Compound & Symmetry & Case & Method & Remark & E$_{vac}$ − E$_{VBM}$ [eV] & expt. \\
\hline
Pb2SnO4 & P42/mbc & (111) surface & r²SCAN & - & 5.5 & - \\
orthorhombic perovskite yttrium indium oxide(121) slab & - & - & r²SCAN & - & 6.3 & - \\
InTlTeO$_6$(110) slab & P4$_2$nm & - & r²SCAN+rVV10 & - & 7.5 & - \\
V$_3$KS$_6$(0001) slab & P$\bar{6}$2m & - & r²SCAN & - & 2.0 & - \\
Nd$_{3}$CuO$_{6}$(111) slab & C2/m & - & r²SCAN & 4f levels left out & 5.5 & - \\
Ga$_2$MgLuSrS$_6$F(0001) slab & P312 & - & r²SCAN+rVV10 & - & 4.4 & - \\
AlN & Fm-3m & (100) surface & r²SCAN & - & 4.9 & AlN (P63mc): ionisation energy = 9.5 eV (air-exposed epitaxial film, unchanged after sputter and anneal, synchrotron ARUPS) \\
magnesium hydride (MgH$_2$) & P$\bar{3}$m1 & (0001) surface plane & r²SCAN+rVV10 & - & 6.9 & - \\
VLi$_6$O$_5$Cl(110) slab & F$\bar{4}$3m & - & r²SCAN & - & 6.4 & - \\
HfSc$_{15}$O$_{24}$(0001) slab & R$\bar{3}$ & - & r²SCAN & - & 2.9 & - \\
RhMg$_4$LiF$_{12}$(100) slab & I4$_1$md & - & r²SCAN & - & 7.6 & - \\
InY$_3$Se$_5$(001) slab & P2$_1$/m & - & r²SCAN+rVV10 & - & 6.1 & - \\
Cs$_2$GeCl$_4$(010) slab & Fmm2 & - & r²SCAN+rVV10 & - & 4.2 & - \\
Ga$_2$Ba$_2$Se$_5$(100) slab & Pbca & - & r²SCAN+rVV10 & - & 4.7 & - \\
TiFeSr$_2$O$_6$(211) slab & I4/m & - & r²SCAN & - & 5.4 & - \\
CuZnBeGaS4 & P2221 & (120) surface & r²SCAN+rVV10 & - & 5.5 & - \\
Sr3P2O & P4/mbm & (100) surface & r²SCAN & - & 2.4 & - \\
AgNa$_2$Sb(100) slab & Cmcm & - & r²SCAN & - & 2.9 & - \\
bismuth(III) sulfide (Bi$_2$S$_3$) & Ia$\bar{3}$ & (111) surface plane & r²SCAN+rVV10 & - & 5.8 & - \\
lanthanum tantalum oxynitride (LaTaON$_2$) & Pna2$_1$ & (010) surface plane & r²SCAN & - & 5.0 & - \\
Ca2Zr5N8 & C2/m & (20-1) surface & r²SCAN & - & 4.4 & - \\
dipotassium oxalate (K$_2$C$_2$O$_4$) & Pbam & (111) surface plane & r²SCAN+rVV10 & - & 5.1 & - \\
CaP$_2$O$_6$N$_2$H$_6$(01$\bar{1}$1) slab & P$\bar{3}$ & - & r²SCAN+rVV10 & - & 6.6 & - \\
monoclinic BaCO3 & P21/m & (001) surface & r²SCAN & - & 5.4 & - \\